DFT results

RPBE ΔSCF on r2SCAN+rVV10 geometries run on clean Cu(100), N atom (bonded to 2 H, and to 2 Cu of the surface) of intact adsorbed NH2, surface coverage 0.99 nm⁻² (remark: not checked against measurements) finished: XPS chemical shift of N 1s vs. N bonded to 3 H in NH₃(g) (adsorbate-free surface work function added) = -3.53 eV
HSE06 ΔSCF on r2SCAN+rVV10 geometries run on α-cristobalite SiO2(101) with 4.9 single silanols per nm², N atom (in C10H31N5Ta; bonded to 2 C and Ta; one of 4 alike) of reacted Ta(NMe2)5 (turned into C10H31N5Ta (with H from the slab, on O)), coverage 0.61 per nm² (remark: not checked against measurements; other products may be lower) finished: N 1s binding energy shift with respect to N bonded to 2 C and Ta in gaseous pentakis(dimethylamido)tantalum, average of 5 such atoms = 0.33 eV
r2SCAN ΔSCF on r2SCAN+rVV10 geometries run on clean Ir(111), N atom (in C2H6N; bonded to 2 C, and to 2 Ir of the surface) of the adsorbed product of the step Ti(NMe2)3* → Ti(NMe2)2* + NMe2* (earlier: Ti(NMe2)4 dissociates at its bond to NMe2), surface coverage 0.98 nm⁻² (remark: not checked against measurements; the product may have lower forms) finished: N 1s BE shift vs. N bonded to 2 C and Ti in Ti(NMe2)4(g) (adsorbate-free surface WF added) = 1.41 eV, initial-state part of the N 1s shift (relative to N bonded to 2 C and Ti in gaseous Ti(NMe2)4, after adding the adsorbate-free surface's work function) = 4.11 eV, final-state (screening) part of the N 1s shift (relative to N bonded to 2 C and Ti in gaseous Ti(NMe2)4, after adding the adsorbate-free surface's work function) = -2.70 eV
HSE06 ΔSCF on r2SCAN geometries run on BN (boron nitride) [F4̄3m], substitutional Be impurity at the B site paired with a H interstitial defect, charge 0, atom: N with 1 H at 1.02 Å and 3 B at 1.56 to 1.57 Å, 1.0 Å from the defect (remark: such values missed their lab check) finished: ΔBE(N 1s) vs. defect-free bulk = 0.76 eV
r2SCAN ΔSCF on r2SCAN+rVV10 geometries run on bare, unpassivated (110) In₀.₅Ga₀.₅As, N atom (bonded to 2 H and C, and to Ga of the surface) of intact adsorbed aniline, surface coverage 0.69 nm⁻² (remark: not checked against measurements; the alloy is an ordered stand-in) finished: ΔEB(N 1s) relative to N bound to 2 H and C in aniline vapor = 0.01 eV, initial-state part of the N 1s shift (relative to N bonded to 2 H and C in gaseous aniline) = 2.23 eV, final-state (screening) part of the N 1s shift (relative to N bonded to 2 H and C in gaseous aniline) = -2.22 eV
PBEsol ΔSCF on r2SCAN+rVV10 geometries run on Ru(0001), with a quarter layer of O in hcp hollows (2×2), N atom (bonded to 2 C and Hf; one of 2 alike) of intact adsorbed Hf(NEtMe)4, coverage 0.57 per nm² (remark: not checked against measurements) finished: core-level N 1s binding-energy shift (relative to N bonded to 2 C and Hf in gaseous Hf(NEtMe)4, after adding the adsorbate-free surface's work function) = 0.36 eV
HSE06 ΔSCF run on SiO₂/Si₃N₄ interface, N atom (bonded to 1 H at 1.03 Å and 3 Si at 1.81 to 2.06 Å; 4.8 Å from the defect's centre; 3.2 Å into the amorphous Si3N4 from the other interface) at an N vacancy (charge +1; 5.8 Å into the amorphous Si3N4 from the interface) in a stack (remark: atoms' shifts narrowly missed their lab check; one small model of the interface; atoms move off their sites; a lower structure may be missing) finished: N 1s core-level shift relative to the same atom in the defect-free structure = 2.16 eV
PBEsol ΔSCF on r2SCAN geometries run on 4H-carborundum, substitutional N impurity at the C site paired with a substitutional N impurity at the C site, 4H polytype, charge 0, on the C site with 4 Si at 1.89 Å and the C site with 4 Si at 1.88 to 1.90 Å, atom: N with 4 Si at 1.82 to 2.02 Å, part of the defect (remark: such values missed their lab check) finished: N 1s BE shift referenced to the nitrogen-on-carbon defect with charge +1 = -0.93 eV
r2SCAN ΔSCF run on wurtzite GaN [P63mc], Sc on Ga's site next to Sc on Ga's site, charge 0, atom: N with 2 Ga at 1.93 Å and 2 Sc at 2.05 to 2.06 Å, 2.0 Å from the defect (remark: such values missed their lab check) finished: ΔBE(N 1s) vs. defect-free bulk = -0.69 eV, N 1s initial-state CLS vs. defect-free bulk = -0.74 eV, final-state term of the N 1s CLS (referenced to the defect-free bulk) = 0.05 eV
r2SCAN ΔSCF on r2SCAN+rVV10 geometries run on clean (100) surface of silicon with p(2×2) ordering of buckled dimers, N atom (in C9H17HfN2; bonded to 2 C and Hf) of the adsorbed product of the step HfCp(NMe2)3 → Hf(C5H5)(NMe2)2* + NMe2*, surface coverage 0.85 nm⁻² (remark: not checked against measurements; the product may have lower forms) finished: core-level N 1s binding-energy shift relative to N bonded to 2 C and Hf in gaseous HfCp(NMe2)3, a mean over 3 such atoms = 0.61 eV, initial-state effect on the N 1s CLBE shift, referenced to N bonded to 2 C and Hf in HfCp(NMe2)3 vapor, mean over 3 such atoms = 2.16 eV, ΔBE_FS(N 1s) vs. N bonded to 2 C and Hf in gas-phase CpHf(NMe2)3, averaged over 3 such atoms = -1.55 eV
r2SCAN ΔSCF on HSE06 geometries run on epitaxial Al₀.₂₅Ga₀.₇₅N constrained to the in-plane lattice of its GaN(0001) substrate, N atom (bonded to 1 Al at 1.92 Å and 3 Ga at 1.94 to 1.97 Å; 3.2 Å from the defect's centre; 1.0 Å into the Al0.25Ga0.75N from the interface at the Ga face (0001) of GaN) at an N vacancy (charge +1; 1.6 Å into the GaN from the interface at the Ga face (0001) of GaN) in a stack (remark: atoms' shifts narrowly missed their lab check; one small model of the interface; the alloy is an ordered stand-in; includes this model's interface dipole) finished: N 1s binding energy shift referenced to the average in the interior of defect-free GaN = 0.38 eV
r2SCAN ΔSCF on r2SCAN+rVV10 geometries run on hydroxylated m-HfO₂(001) at a bridging OH coverage of 7.6 nm⁻², N atom (in C11H24HfN3; bonded to 2 C and Hf, and to Hf of the surface) of reacted HfCp(NMe2)3 (turned into C11H24HfN3 (with H from the slab, on Hf and O)), surface coverage 0.95 nm⁻² (remark: not checked against measurements; other products may be lower) finished: core-level N 1s binding-energy shift relative to N bonded to 2 C and Hf in gaseous HfCp(NMe2)3, a mean over 3 such atoms = 0.48 eV, initial-state effect on the N 1s CLBE shift, referenced to N bonded to 2 C and Hf in HfCp(NMe2)3 vapor, mean over 3 such atoms = 1.62 eV, ΔBE_FS(N 1s) vs. N bonded to 2 C and Hf in gas-phase CpHf(NMe2)3, averaged over 3 such atoms = -1.14 eV
PBEsol ΔSCF on r2SCAN geometries run on β-trisilicon tetranitride, Rh interstitial defect, charge -3, atom: N with 4 Si at 1.79 to 1.93 Å, 2.8 Å from the defect (remark: such values missed their lab check; metastable, as the same atoms form a lower defect) finished: N 1s binding energy shift with respect to the corresponding site in the pristine bulk = -2.94 eV, N 1s core-level binding energy shift relative to the average over N sites in the perfect crystal = -2.84 eV
r2SCAN ΔSCF on HSE06 geometries run on Si₃N₄/GaN structure with polar interfaces, N atom (bonded to 4 Ga at 1.88 to 2.03 Å; 2.9 Å from the defect's centre; 3.2 Å into the GaN from the interface at the N face (000-1) of GaN) at interstitial H (charge +1; 5.2 Å into the GaN from the interface at the N face (000-1) of GaN) in a stack (remark: atoms' shifts narrowly missed their lab check; one small model of the interface) finished: N 1s binding energy shift referenced to the average in the interior of defect-free GaN = 0.83 eV
HSE06 ΔSCF on r2SCAN+rVV10 geometries run on hydroxylated anatase TiO₂ (001) facet with 4.7 singly coordinated OH groups per nm², N atom (in C11H24N3Zr; bonded to 2 C and Zr; N-C 1.44 to 1.45 Å, N-Zr 2.02 Å) of reacted ZrCp(NMe2)3 (turned into C11H24N3Zr (with H from the slab, on O)), surface coverage 0.78 nm⁻² (remark: not checked against measurements; the real surface's full reconstruction is left out; other products may be lower) finished: N 1s core-level shift (CLS) vs. gas-phase CpZr(NMe2)3 N bonded to 2 C and Zr, mean of 3 alike atoms = 0.05 eV
PBEsol ΔSCF on r2SCAN geometries run on AlN (aluminium nitride), substitutional Hf impurity at the Al site paired with a substitutional Y impurity at the Al site, charge +1, atom: N with 2 Al at 1.88 Å, 1 Hf at 2.02 Å and 1 Y at 2.19 Å, 2.0 Å from the defect (remark: such values missed their lab check) finished: ΔBE(N 1s) vs. defect-free bulk = 0.34 eV
PBEsol ΔSCF on r2SCAN+rVV10 geometries run on clean W(110), N atom (in NH2; bonded to 2 H, and to 2 W of the surface) of the adsorbed product of the step NH3 → NH2* + H* (NH3 dissociates at a bond to H), surface coverage 0.88 nm⁻² (remark: not checked against measurements; the product may have lower forms) finished: XPS chemical shift of N 1s vs. N bonded to 3 H in NH₃(g) (adsorbate-free surface work function added) = -2.26 eV
r2SCAN ΔSCF on r2SCAN+rVV10 geometries run on ZnO(0001) (wurtzite, hydroxylated, 5.6 bridging OH/nm²), N atom (bonded to 3 H, and to Zn of the surface; donating 2 H bonds to O) of intact adsorbed NH3, surface coverage 0.92 nm⁻² (remark: not checked against measurements; the slab has an unscreened polarization field; a bond of the surface opens) finished: N 1s XPS peak shift in binding energy, referenced to N with 3 bonded H neighbours in NH₃ vapour = -2.83 eV, initial-state term of ΔEB(N 1s) relative to N attached to 3 H in NH₃ gas = -0.49 eV, screening contribution to the N 1s binding energy shift with respect to N bound to 3 H atoms in gaseous NH₃ = -2.34 eV
RPBE ΔSCF on r2SCAN+rVV10 geometries run on clean Rh(111), N atom (in a molecule with no bond to the surface; bonded to 2 C and Si) of intact adsorbed SiH3(NiPr2), surface coverage 1.01 nm⁻² (remark: not checked against measurements; at best metastable, as a reacted form is lower; the hole is probably overscreened in this small cell) finished: N 1s CLS (reference: N bonded to 2 C and Si in SiH₃(NiPr₂) gas, WF of the adsorbate-free surface added) = -0.70 eV
PBEsol ΔSCF on r2SCAN+rVV10 geometries run on clean Pd(111), N atom (in C6H18N3Ti; bonded to 2 C and Ti) of the adsorbed product of the step Ti(NMe2)4 → Ti(NMe2)3* + NMe2*, surface coverage 0.95 nm⁻² (remark: not checked against measurements; the product may have lower forms) finished: N 1s BE shift vs. N bonded to 2 C and Ti in Ti(NMe2)4(g) (adsorbate-free surface WF added) = 0.27 eV
HSE06 ΔSCF on r2SCAN geometries run on HfSiO₄ (hafnium(IV) silicate) [I4₁/amd], substitutional N impurity at the O site paired with a substitutional Ti impurity at the Hf site, charge -1, atom: N with 1 Si at 1.68 Å, 1 Ti at 1.83 Å and 1 Hf at 2.25 Å, part of the defect (remark: such values missed their lab check) finished: N 1s BE shift referenced to the nitrogen-on-oxygen defect with charge -1 = 0.78 eV
r2SCAN ΔSCF on HSE06 geometries run on SiO₂/GaN structure with polar interfaces, N atom (bonded to 1 Si at 1.88 Å and 3 Ga at 1.91 to 1.97 Å; bonded to the added Si; 1.5 Å into the GaN from the interface at the Ga face (0001) of GaN) at a Ga dangling bond (backed by three N) with Si in place of the Ga (charge 0; 0.6 Å into the GaN from the interface at the Ga face (0001) of GaN) in a stack (remark: atoms' shifts narrowly missed their lab check; one small model of the interface) finished: N 1s binding energy shift referenced to the average in the interior of defect-free GaN = -0.27 eV
PBEsol ΔSCF on HSE06 geometries run on SiO2 on the polar faces of Al0.25Ga0.75N, N atom (bonded to 1 Al at 1.90 Å and 3 Ga at 1.95 to 1.97 Å; 3.9 Å from the defect's centre; 5.9 Å into the Al0.25Ga0.75N from the interface at the N face (000-1) of Al0.25Ga0.75N) at interstitial H (charge -1; 4.5 Å into the Al0.25Ga0.75N from the interface at the N face (000-1) of Al0.25Ga0.75N) in a stack (remark: atoms' shifts narrowly missed their lab check; one small model of the interface) finished: N 1s core-level shift relative to the same atom in the defect-free structure = -0.28 eV, initial-state contribution to the N 1s core-level shift relative to the same atom without the defect = -0.29 eV, final-state term of ΔEB(N 1s) relative to the same atom in the defect-free model = 0.01 eV
PBEsol ΔSCF on r2SCAN+rVV10 geometries run on clean Mo(110), N atom (bonded to 2 C and Mo) of intact adsorbed Mo(NMe2)4, surface coverage 0.89 nm⁻² (remark: not checked against measurements; partly dissociated, with a bond stretched by over 18%) finished: core-level N 1s binding-energy shift (relative to N bonded to 2 C and Mo in gaseous Mo(NMe2)4, after adding the adsorbate-free surface's work function) = -0.40 eV
HSE06 ΔSCF run on (001)Si/Si₂N₂O structure, N atom (bonded to 3 Si at 1.69 to 1.79 Å; 4.5 Å from the defect's centre; 0.7 Å into the amorphous Si2N2O from the interface) at an N vacancy (charge -1; 3.2 Å into the amorphous Si2N2O from the interface) in a stack (remark: atoms' shifts narrowly missed their lab check; one small model of the interface) finished: core-level shift (CLS) of N 1s from its mean binding energy inside the pristine (defect-free) amorphous Si₂N₂O = -0.62 eV
HSE06 ΔSCF on r2SCAN+rVV10 geometries run on bare Ge(100), with buckled dimers (p(2×2)), N atom (bonded to 2 C and Hf, and to Ge of the surface; one of 2 alike) of intact adsorbed Hf(NMe2)4, coverage 0.78 per nm² (remark: not checked against measurements) finished: shift of the nitrogen 1s binding energy from that of nitrogen bonded to 2 C and one Hf in tetrakis(dimethylamino)hafnium vapour = 0.76 eV
RPBE ΔSCF on r2SCAN+rVV10 geometries run on clean NiSi(010) (Pnma setting, b the shortest axis), N atom (in C8H24N4Ta; bonded to 2 C and Ta; one of 2 alike) of reacted Ta(NMe2)5 (split into C8H24N4Ta (on Ni and Si) and C2H6N (on Ni and Si)), surface coverage 0.44 nm⁻² (remark: not checked against measurements; the thin slab distorts; the surface is metastable, as it has a lower form; other products may be lower; a charge-transfer final state, so the main line may lie higher) finished: core-level N 1s binding-energy shift (relative to N bonded to 2 C and Ta in gaseous Ta(NMe2)5, a mean over 5 such atoms, after adding the adsorbate-free surface's work function) = 0.23 eV
HSE06 ΔSCF run on (0001) GaN capped with Al₂SiO₅, N atom (bonded to 1 Si at 1.70 Å and 3 Ga at 2.02 to 2.08 Å; bonded to the added Si; 1.5 Å into the GaN from the interface at the Ga face (0001) of GaN) at a Ga dangling bond (backed by three N) with Si in place of the Ga (charge +2; 1.4 Å into the GaN from the interface at the Ga face (0001) of GaN) in a stack (remark: atoms' shifts narrowly missed their lab check; one small model of the interface) finished: N 1s core-level shift relative to the same atom in the defect-free structure = 1.83 eV
PBEsol ΔSCF on r2SCAN+rVV10 geometries run on bare, unpassivated (100) TiN, N atom (in C9H17HfN2; bonded to 2 C and Hf, and to Ti of the surface; one of 2 alike) of the adsorbed product of the step HfCp(NMe2)3 → Hf(C5H5)(NMe2)2* + NMe2*, surface coverage 0.86 nm⁻² (remark: not checked against measurements; the program warned about the relaxation's electronic state; the product may have lower forms; the hole is probably overscreened in this small cell) finished: core-level N 1s binding-energy shift (relative to N bonded to 2 C and Hf in gaseous HfCp(NMe2)3, a mean over 3 such atoms, after adding the adsorbate-free surface's work function) = -0.89 eV
r2SCAN ΔSCF on r2SCAN+rVV10 geometries run on hydroxylated (010) face of beta-Ga₂O₃ bearing 5.8 terminal and 5.8 bridging OH groups per square nanometer, N atom (in C8H24N4Ta; bonded to 2 C and Ta; one of 4 alike) of the adsorbed product of the step O-H* + Ta(NMe2)5 → O-Ta(NMe2)4* + HNMe2, surface coverage 0.73 nm⁻² (remark: not checked against measurements; the product may have lower forms) finished: N 1s binding energy shift with respect to N bonded to 2 C and Ta in gaseous pentakis(dimethylamido)tantalum, average of 5 such atoms = -0.68 eV, initial-state contribution to the N 1s core-level binding-energy shift relative to N bonded to 2 C and Ta in gaseous Ta(NMe2)5, averaged over 5 such atoms = 0.15 eV, final-state component of the N 1s XPS shift relative to N with 2 C and Ta neighbors in gaseous pentakis(dimethylamido)tantalum, a mean over 5 such atoms = -0.83 eV
r2SCAN ΔSCF on HSE06 geometries run on Si4O5N2 on Si(001), N atom (bonded to 3 Si at 1.72 to 1.76 Å; 3.4 Å from the defect's centre; 3.9 Å into the amorphous Si4O5N2 from the interface) at an N dangling bond (backed by two Si) with added F (charge 0; 3.7 Å into the amorphous Si4O5N2 from the interface) in a stack (remark: atoms' shifts narrowly missed their lab check; one small model of the interface) finished: N 1s core-level shift relative to the same atom in the defect-free structure = 0.26 eV
PBEsol ΔSCF on HSE06 geometries run on Si₃N₄/Al₀.₂₅Ga₀.₇₅N structure with polar interfaces, N atom (bonded to 2 Al at 1.83 to 1.84 Å and 2 Ga at 1.91 to 2.20 Å; 2.5 Å from the defect's centre; 1.5 Å into the Al0.25Ga0.75N from the interface at the N face (000-1) of Al0.25Ga0.75N) at an N vacancy (charge -1; 3.3 Å into the Al0.25Ga0.75N from the interface at the N face (000-1) of Al0.25Ga0.75N) in a stack (remark: atoms' shifts narrowly missed their lab check; one small model of the interface) finished: N 1s core-level shift relative to the same atom in the defect-free structure = -1.76 eV, initial-state contribution to the N 1s core-level shift relative to the same atom without the defect = -1.70 eV, final-state term of ΔEB(N 1s) relative to the same atom in the defect-free model = -0.06 eV